formula; system; method; remark; chemical shift of the carbon 1s binding energy relative to carbon bound to 3 H and Al in vapour-phase trimethylaluminium [eV]
low quartz SiO2(10-10) with 7.6 vicinal hydroxyls per nm²; "C atom (bonded to 3 H and Al; C-Al 1.98 Å; one of 2 alike) of intact adsorbed AlMe3, surface concentration Γ = 0.76 nm⁻²"; PBEsol ΔSCF on r2SCAN+rVV10 geometries; not checked against measurements; -0.72